Compound & Symmetry & Theory & E$_{form}$ [eV atom⁻¹] & experiment \\
\hline
orthorhombic Sr$_3$Y$_2$BiCu$_3$FeO$_{12}$ & Amm2, #38 & r²SCAN+U & -2.31 & - \\
monoclinic La$_6$Ag$_2$O & P2$_1$/c, #14 & r2SCAN & -0.76 & - \\
hexagonal MgV$_6$P$_4$ & P-6m2, #187 & r2SCAN & -0.80 & - \\
rhombohedral Rb$_6$PoO$_6$ & R-3, #148 & r2SCAN & -1.32 & - \\
orthorhombic Ca$_3$Ga$_8$ & Immm, #71 & r2SCAN & -0.52 & - \\
KTl2Zn2F7 & I4/mmm & r2SCAN & -2.48 & - \\
orthorhombic Tl$_2$BiF$_5$ & Immm, #71 & r2SCAN & -2.22 & - \\
orthorhombic LaRuSn & Pnma, #62 & r2SCAN & -0.56 & - \\
Ca6Si2O & Fm-3m & r2SCAN & -1.00 & - \\
Rb2KNiBr6 & P21/c & r²SCAN+U+rVV10 & -1.32 & - \\
orthorhombic CsHg$_2$F$_5$ & Immm, #71 & r2SCAN & -1.96 & - \\
TaV3Mn4 & Pmmm & r2SCAN & -0.14 & - \\
orthorhombic Ag$_2$Zr(SeO$_3$)$_2$F$_2$ & Cmce, #64 & r2SCAN & -1.67 & - \\
rhombohedral La$_8$As$_3$NTe$_4$ & R-3m, #166 & r²SCAN+rVV10 & -1.79 & - \\
trigonal YInMo$_2$O$_8$ & P-3m1, #164 & r²SCAN+U & -2.29 & - \\
monoclinic NaAuP & C2/m, #12 & r2SCAN & -0.42 & - \\
MgCl2·6H2O & C2/m & r²SCAN+rVV10 & -1.28 & formation enthalpy = -1.2328 eV/atom (298 K) \\
tetragonal YRhP & I4$_1$md, #109 & r2SCAN & -1.40 & - \\
Tl2SnAs2Se6 & P-3 & r²SCAN+rVV10 & -0.34 & - \\
tetragonal Sr$_2$Pd$_4$SnBi$_3$ & P-4m2, #115 & r²SCAN+rVV10 & -0.65 & - \\
cubic Ac$_2$MgCoO$_6$ & Fm-3m, #225 & r²SCAN+U & -2.88 & - \\
SrYZn2Ga2 & P-3m1 & r2SCAN & -0.57 & - \\
Nb2RhZn & P4/mmm & r2SCAN & -0.28 & - \\
monoclinic CsSbSe$_2$ & P2$_1$/c, #14 & r²SCAN+rVV10 & -0.85 & - \\